{"formula": "PdNi2S4", "sg": "I41/amd", "case": "neutral vacant S site, 28 atoms per supercell, pure elements as reference", "xc": "GGA-PBEsol", "defect formation enthalpy ΔH_f [eV]": 1.4}
{"formula": "Hf2V3Fe", "sg": "R-3m", "case": "neutral vacant Hf site, 24 atoms per supercell, pure elements as reference", "xc": "r²SCAN", "defect formation enthalpy ΔH_f [eV]": 5.1}